Relaxed structures from a DFT study of a free-standing (110) film of 6 cation layers cut from rutile (P42/mnm) TiO2; 2×1 cell, bare, doped with 2 Gd for Ti and 1 O vacancy per 38 Å² cell

They can include metastable forms, forms that only their symmetry keeps from distorting, and reference structures, such as a clean host or a free molecule. Many lattices were held, and may come from another functional. Learned potentials proposed many of the starting structures, and made any amorphous part.

A film (2 Gd, 47 O and 22 Ti atoms), relaxed in r2SCAN+rVV10:
71
Lattice="5.9013 0 0 0 6.4826 0 0 0 33.1" pbc="T T F"
O 0.088 3.174 7.019
O 3.038 3.174 7.019
Ti 1.563 3.176 8.079
Ti 4.513 3.176 8.079
O 1.562 1.153 8.17
O 4.514 1.153 8.17
O 1.562 5.197 8.166
O 4.515 5.197 8.166
Ti 0.088 6.416 8.499
Ti 3.038 6.416 8.504
O 0.088 3.173 9.567
O 3.038 3.173 9.567
O 0.087 6.409 10.294
O 3.038 6.409 10.294
Ti 0.088 3.163 11.396
Ti 3.039 3.163 11.397
O 1.563 1.88 11.551
O 4.514 1.88 11.551
O 1.563 4.456 11.555
O 4.513 4.456 11.555
Ti 1.555 6.402 11.685
Ti 4.522 6.402 11.686
O 0.088 6.409 12.84
O 3.038 6.41 12.844
O 0.088 3.166 13.551
O 3.038 3.165 13.554
O 1.566 1.181 14.822
O 4.51 1.182 14.821
Ti 1.557 3.165 14.755
Ti 4.514 3.165 14.756
O 1.568 5.15 14.822
O 4.51 5.15 14.821
Ti 3.037 6.406 14.875
Ti 0.086 6.408 14.969
O 0.089 3.166 16.096
O 3.04 3.165 16.109
O 0.085 6.406 16.82
O 3.04 6.41 16.812
Ti 0.088 3.165 18.034
Ti 3.043 3.161 18.024
O 1.565 1.887 18.078
O 4.514 1.889 18.084
O 1.564 4.445 18.075
O 4.513 4.443 18.082
Ti 1.616 6.403 18.112
Ti 4.453 6.404 18.122
O 3.035 6.398 19.336
O 0.086 6.415 19.355
O 0.103 3.175 20.029
O 3.03 3.165 20.088
Ti 1.477 3.185 21.235
Ti 0.077 6.433 21.167
O 1.54 1.176 21.431
O 4.503 1.174 21.405
O 1.515 5.158 21.413
O 4.555 5.162 21.444
Ti 4.379 3.172 21.47
Ti 3.029 6.402 21.663
O 0.076 3.083 22.55
O 3.068 3.232 22.721
O 3.046 6.373 23.437
O 5.668 1.086 24.21
O 0.66 4.804 24.235
Ti 0.204 2.935 24.456
Gd 2.934 4.608 24.899
Gd 3.413 1.257 25.169
Ti 0.24 6.182 25.292
O 1.744 2.738 25.396
O 4.592 3.162 25.411
O 4.515 5.971 26.039
O 1.852 6.31 26.081

A film (2 Gd, 47 O and 22 Ti atoms), relaxed in r2SCAN+rVV10:
71
Lattice="5.9013 0 0 0 6.4826 0 0 0 33" pbc="T T F"
O 0.079 3.135 6.982
O 3.03 3.135 6.982
Ti 1.555 3.132 8.042
Ti 4.505 3.132 8.042
O 1.554 1.111 8.125
O 4.506 1.111 8.126
O 1.554 5.155 8.133
O 4.506 5.155 8.132
Ti 0.079 6.375 8.459
Ti 3.03 6.375 8.465
O 0.08 3.135 9.53
O 3.03 3.135 9.53
O 0.079 6.386 10.255
O 3.03 6.386 10.255
Ti 0.079 3.145 11.358
Ti 3.03 3.145 11.36
O 1.555 1.857 11.519
O 4.505 1.857 11.519
O 1.555 4.433 11.511
O 4.505 4.433 11.511
Ti 1.547 6.387 11.646
Ti 4.514 6.387 11.646
O 0.08 6.385 12.801
O 3.03 6.385 12.805
O 0.079 3.153 13.514
O 3.03 3.153 13.518
Ti 1.554 3.151 14.718
Ti 4.51 3.152 14.72
O 1.558 1.166 14.78
O 4.5 1.167 14.779
O 1.557 5.136 14.786
O 4.501 5.136 14.785
Ti 3.03 6.395 14.835
Ti 0.079 6.391 14.927
O 0.078 3.15 16.058
O 3.03 3.151 16.073
O 0.074 6.399 16.78
O 3.029 6.398 16.771
O 1.554 1.878 18.04
O 4.502 1.88 18.047
Ti 0.067 3.158 17.997
Ti 3.023 3.161 17.99
O 1.553 4.436 18.036
O 4.501 4.434 18.044
Ti 1.603 6.402 18.07
Ti 4.441 6.402 18.079
O 0.075 6.394 19.311
O 3.022 6.402 19.295
O 0.091 3.155 19.99
O 3.018 3.162 20.054
Ti 0.066 6.389 21.122
Ti 1.454 3.157 21.203
O 1.496 1.169 21.396
O 4.517 1.166 21.364
Ti 4.356 3.148 21.433
O 1.527 5.149 21.362
O 4.512 5.152 21.393
Ti 3.018 6.402 21.605
O 0.072 3.202 22.514
O 3.055 3.125 22.698
O 3.02 6.415 23.38
O 5.497 1.396 24.184
O 0.473 5.112 24.182
Ti 0.04 3.26 24.43
Gd 3.217 1.589 24.918
Gd 2.746 4.935 25.043
Ti 0.025 0.018 25.253
O 1.562 3.043 25.375
O 4.412 3.46 25.379
O 1.652 0.201 26.005
O 4.303 6.352 26.018

A film (2 Gd, 47 O and 22 Ti atoms), relaxed in r2SCAN+rVV10:
71
Lattice="5.9013 0 0 0 6.4826 0 0 0 33.1" pbc="T T F"
O 0.1 3.124 6.987
O 3.051 3.124 6.987
Ti 1.576 3.123 8.047
Ti 4.526 3.123 8.047
O 1.575 1.101 8.133
O 4.527 1.102 8.133
O 1.575 5.145 8.136
O 4.527 5.145 8.136
Ti 0.1 6.365 8.464
Ti 3.051 6.365 8.469
O 0.1 3.124 9.534
O 3.051 3.124 9.534
O 0.101 6.37 10.26
O 3.052 6.37 10.259
Ti 0.101 3.136 11.364
Ti 3.052 3.135 11.363
O 1.577 1.841 11.522
O 4.527 1.841 11.522
O 1.576 4.417 11.517
O 4.526 4.417 11.517
Ti 1.57 6.379 11.651
Ti 4.537 6.379 11.65
O 0.102 6.369 12.806
O 3.053 6.369 12.809
O 0.102 3.133 13.522
O 3.052 3.132 13.524
Ti 1.573 3.13 14.727
Ti 4.526 3.13 14.731
O 1.581 1.147 14.787
O 4.525 1.146 14.786
O 1.582 5.117 14.79
O 4.525 5.117 14.79
Ti 3.055 6.366 14.837
Ti 0.105 6.378 14.931
O 0.103 3.132 16.069
O 3.055 3.133 16.083
O 0.105 6.378 16.784
O 3.056 6.38 16.774
Ti 0.119 3.147 18.006
Ti 3.063 3.147 18.01
O 4.53 4.417 18.049
O 1.583 1.862 18.053
O 4.531 1.859 18.051
O 1.584 4.415 18.05
Ti 1.641 6.392 18.079
Ti 4.482 6.392 18.07
O 0.109 6.377 19.306
O 3.055 6.379 19.297
O 0.106 3.136 19.999
O 3.072 3.136 20.075
Ti 0.105 6.377 21.117
Ti 4.651 3.136 21.203
O 1.555 1.147 21.377
O 4.564 1.147 21.356
O 1.554 5.121 21.377
O 4.565 5.122 21.356
Ti 1.738 3.136 21.472
Ti 3.058 6.376 21.57
O 0.143 3.131 22.53
O 3.051 3.135 22.749
O 2.992 6.373 23.333
O 5.406 1.291 24.13
O 5.404 4.964 24.13
Ti 5.803 3.127 24.461
Gd 3.049 1.471 24.939
Gd 3.049 4.784 24.933
Ti 5.778 6.368 25.192
O 1.498 3.128 25.258
O 4.362 3.128 25.618
O 1.588 6.368 25.763
O 4.236 6.368 26.113

A film (2 Gd, 47 O and 22 Ti atoms), relaxed in r2SCAN+rVV10:
71
Lattice="5.9013 0 0 0 6.4826 0 0 0 33.9" pbc="T T F"
O 2.778 3.097 6.984
O 5.729 3.097 6.98
Ti 1.302 3.101 8.041
Ti 4.257 3.101 8.041
O 1.302 5.12 8.142
O 4.253 5.12 8.141
O 1.302 1.079 8.151
O 4.253 1.079 8.15
Ti 2.778 6.34 8.483
Ti 5.728 6.34 8.485
O 2.777 3.099 9.524
O 5.727 3.099 9.536
O 2.778 6.329 10.274
O 5.726 6.329 10.275
Ti 2.776 3.088 11.337
Ti 5.722 3.088 11.368
O 1.304 1.802 11.519
O 4.248 1.803 11.52
O 1.303 4.375 11.529
O 4.247 4.374 11.531
Ti 1.301 6.328 11.672
Ti 4.25 6.328 11.678
O 2.775 6.332 12.827
O 5.728 6.332 12.826
O 2.764 3.076 13.523
O 5.725 3.077 13.526
Ti 1.253 3.077 14.637
O 1.297 1.101 14.814
O 4.252 1.098 14.822
Ti 4.12 3.079 14.803
O 1.297 5.056 14.8
O 4.253 5.06 14.808
Ti 2.777 6.319 14.937
Ti 5.739 6.316 14.93
O 2.817 3.085 16.117
O 5.731 3.081 16.077
O 2.766 6.312 16.802
O 5.758 6.31 16.809
Ti 5.759 3.079 17.844
Ti 4.253 6.43 18.007
O 4.286 1.816 18.134
O 1.284 4.316 18.113
O 1.283 1.804 18.196
Ti 2.76 3.07 18.236
O 4.325 4.308 18.264
Ti 1.29 6.301 18.323
O 2.844 6.219 19.301
O 5.678 6.235 19.355
O 2.78 3.188 20.102
Gd 4.232 4.889 20.692
O 5.862 3.34 20.888
Ti 1.567 3.254 21.574
O 4.092 0.283 21.82
O 1.549 1.405 21.923
O 2.207 5.009 21.927
Ti 2.502 0.087 22.796
Gd 5.379 1.53 23.036
O 3.766 3.197 23.355
O 0.816 3.401 23.482
O 0.998 0.178 24.173
O 3.696 0.259 24.326
Ti 3.707 3.384 25.085
Ti 0.812 3.534 25.219
O 5.229 2.123 25.389
O 2.288 4.686 25.512
O 5.153 4.638 25.57
O 2.225 2.23 25.654
Ti 2.145 0.259 25.789
Ti 5.051 0.101 25.861
O 0.694 0.168 26.843
O 3.664 0.18 26.92

A film (2 Gd, 47 O and 22 Ti atoms), relaxed in r2SCAN+rVV10:
71
Lattice="5.9013 0 0 0 6.4826 0 0 0 33.7" pbc="T T F"
O 2.475 3.007 7.024
O 5.426 3.006 6.985
Ti 0.975 3.016 8.064
Ti 3.969 3.015 8.058
O 1.002 5.033 8.137
O 3.951 5.032 8.13
O 1.002 0.996 8.164
O 3.951 0.996 8.154
Ti 2.481 6.251 8.473
Ti 5.424 6.253 8.481
O 2.474 3.023 9.537
O 5.436 3.024 9.584
O 2.498 6.232 10.261
O 5.411 6.234 10.261
Ti 2.501 3.016 11.292
Ti 5.404 3.018 11.496
O 1.031 1.734 11.561
O 3.921 1.712 11.607
O 3.921 4.27 11.555
Ti 1.004 6.374 11.568
O 1.054 4.246 11.699
Ti 3.936 6.244 11.8
O 5.484 6.15 12.763
O 2.413 6.154 12.824
O 5.407 3.064 13.489
O 2.578 3.152 14.185
Gd 0.95 4.665 14.152
Ti 4.192 3.12 14.904
O 0.791 0.138 15.157
O 4.129 1.254 15.217
O 4.752 4.908 15.238
Ti 5.095 6.456 16.066
Gd 2.057 1.498 16.31
O 0.5 3.162 16.639
O 3.459 3.257 16.81
O 3.554 0.096 17.509
O 0.384 0.17 17.621
Ti 0.433 3.331 18.418
O 1.931 2.013 18.64
Ti 3.438 3.42 18.595
O 1.888 4.605 18.735
O 4.91 4.614 18.729
O 4.874 2.091 18.85
Ti 4.783 0.186 18.983
Ti 1.819 0.015 19.069
O 3.333 0.078 20.149
O 0.424 0.071 20.185
O 0.443 3.324 20.797
O 3.368 3.341 20.776
Ti 1.897 3.32 21.939
Ti 4.863 3.322 21.916
O 1.898 1.363 22.145
O 4.845 1.363 22.123
O 4.846 5.285 22.135
O 1.898 5.286 22.152
Ti 0.42 0.08 22.362
Ti 3.371 0.08 22.361
O 0.417 3.322 23.359
O 3.384 3.32 23.358
O 0.417 0.085 24.166
O 3.375 0.085 24.164
Ti 0.422 3.324 25.146
Ti 3.375 3.323 25.141
O 1.897 2.1 25.499
O 4.849 2.1 25.505
O 1.897 4.548 25.495
O 4.849 4.548 25.501
Ti 1.898 0.083 25.656
Ti 4.849 0.083 25.658
O 0.423 0.081 26.715
O 3.372 0.082 26.714

A film (2 Gd, 47 O and 22 Ti atoms), relaxed in r2SCAN+rVV10:
71
Lattice="5.9013 0 0 0 6.4826 0 0 0 33.9" pbc="T T F"
O 0.506 3.795 7.022
O 3.452 3.794 7.018
Ti 1.975 3.801 8.078
Ti 4.923 3.802 8.078
O 1.984 1.785 8.203
O 4.921 1.785 8.202
O 1.966 5.821 8.175
O 4.939 5.823 8.169
Ti 3.448 0.54 8.524
Ti 0.501 0.574 8.529
O 0.504 3.787 9.58
O 3.478 3.847 9.568
O 3.438 0.501 10.307
O 0.496 0.559 10.319
Ti 0.536 3.733 11.397
Ti 3.451 3.788 11.388
O 2.026 2.498 11.454
Ti 4.908 0.432 11.648
O 1.956 5.089 11.629
O 4.969 5.061 11.611
O 4.918 2.529 11.662
Ti 1.948 0.547 11.817
O 0.421 0.637 12.89
O 3.467 0.69 12.85
O 0.742 3.409 13.521
O 3.461 3.83 13.509
Gd 4.897 2.21 14.304
Ti 2.078 3.82 14.602
O 1.565 5.55 15.203
O 4.118 0.124 15.326
O 2.858 2.447 15.687
O 5.432 3.957 15.911
Ti 5.616 5.788 15.939
Ti 2.362 0.607 16.041
O 0.547 1.222 15.959
O 2.575 6.263 17.644
O 5.552 6.038 17.758
Gd 5.599 2.842 17.879
O 3.973 1.595 18.804
O 1.291 4.174 18.778
O 3.958 4.185 18.795
O 1.273 1.587 18.883
Ti 1.152 6.11 19.124
Ti 4.075 6.098 19.083
Ti 2.634 2.879 19.218
O 2.617 6.091 20.305
O 5.55 6.131 20.285
O 2.625 2.904 21.076
O 5.567 2.902 21.113
Ti 1.092 2.898 22.23
Ti 4.148 2.9 22.241
O 1.147 0.936 22.329
O 4.087 0.936 22.336
O 1.141 4.852 22.341
O 4.094 4.852 22.349
Ti 2.618 6.135 22.507
Ti 5.567 6.142 22.497
O 2.617 2.892 23.631
O 5.573 2.887 23.636
O 2.617 6.133 24.333
O 5.57 6.139 24.325
Ti 2.619 2.89 25.403
Ti 5.571 2.887 25.442
O 4.1 4.111 25.748
O 1.141 1.669 25.753
O 4.099 1.669 25.751
O 1.139 4.111 25.751
Ti 1.145 6.129 25.823
Ti 4.095 6.129 25.823
O 2.62 6.131 26.882
O 5.57 6.13 26.881
